| formula | space group | system | method | remark | formation energy [eV] |
|---|---|---|---|---|---|
| Nb₆PtGe | Pm-3 | neutral Ge vacancy, 32-atom cell, from the pure elements | DFT (PBEsol) | - | 3.82 |
| Pb4S3Se | Pmmm | neutral S-on-Se antisite, 32-atom cell, from the pure elements | r2SCAN meta-GGA | doubtful: it includes the strain energy of another functional's geometry | -0.05 |